[DFT-PBE] K4NaMn6Sb6 [I4/mmm]: density = 4.37 g/cm³, energy above competing phases = 73 meV/atom, cohesive energy = 2.78 eV/atom, states at Fermi level = 0.10 per eV per atom
[hybrid DFT (HSE06)] Ba2ScRuO6 [#225]: density = 6.44 g/cm³
[DFT (r2SCAN)] LiTcRu2Si2 [#139]: density = 8.14 g/cm³, cohesive energy = 5.36 eV/atom, states at Fermi level = 0.544 per eV per atom
[DFT (r2SCAN)] Mn2InSbTe [#107]: density = 5.45 g/cm³, cohesive energy = 3.00 eV/atom
[DFT-PBE] RbMnCrF6 [#216]: density = 3.73 g/cm³, energy above competing phases = 9 meV/atom, cohesive energy = 4.36 eV/atom [measured: RbMnCrF6 (cubic, Fd-3m): density = 3.768 g/cm³ (X-ray density)]
[r2SCAN+rVV10] Cs2FeAuBr6 [#139]: density = 5.35 g/cm³, energy above competing phases = 75 meV/atom, cohesive energy = 3.05 eV/atom
[DFT (r2SCAN)] Li6Mo2O9 [#166]: density = 2.78 g/cm³, energy above competing phases = 87 meV/atom, cohesive energy = 4.94 eV/atom
[DFT-PBE] Cs2ZrF6 [#225]: density = 3.66 g/cm³, energy above competing phases = 19 meV/atom, cohesive energy = 5.03 eV/atom
[DFT-PBE] Ta6AlSn [Pm-3]: density = 14.00 g/cm³, energy above competing phases = 46 meV/atom, cohesive energy = 6.99 eV/atom, states at Fermi level = 1.56 per eV per atom
[DFT (r2SCAN)] RbRuTeO6 [#74]: density = 5.25 g/cm³, energy above competing phases = -16 meV/atom, cohesive energy = 4.23 eV/atom
[DFT (r2SCAN)] Na2Al2Ti3O9 [#164], nonmagnetic calculation: density = 3.28 g/cm³, cohesive energy = 6.03 eV/atom, states at Fermi level = 0.48 per eV per atom
[r2SCAN+rVV10] CsTaS5 [#4]: density = 4.09 g/cm³, cohesive energy = 4.40 eV/atom
[DFT (r2SCAN)] UTiO4 [#15]: density = 7.97 g/cm³, cohesive energy = 7.07 eV/atom
[DFT (r2SCAN)] TaCr2B4P [#187]: density = 7.78 g/cm³, cohesive energy = 5.91 eV/atom, states at Fermi level = 0.26 per eV per atom
[DFT-PBE] NdPt3B [#99]: density = 14.73 g/cm³, energy above competing phases = -30 meV/atom, states at Fermi level = 0.13 per eV per atom
[DFT (r2SCAN)] Ag2PtCl6 [P-31m]: density = 5.16 g/cm³, cohesive energy = 2.77 eV/atom